Calculated properties

Crystal; Space group; Functional; Remark; Mixing energy relative to Ga4GeAs2Se and Al4GeAs2Se in the I-42m structure [meV per atom]
Ga2Al2GeAs2Se; C2, No. 5; r2SCAN+D3(BJ)-ATM+SOC; doubtful: it includes the strain energy of another functional's geometry; 0.532
Al3GaGeAs2Se; Cm; LDA; doubtful: it includes the strain energy of another functional's geometry; 1.343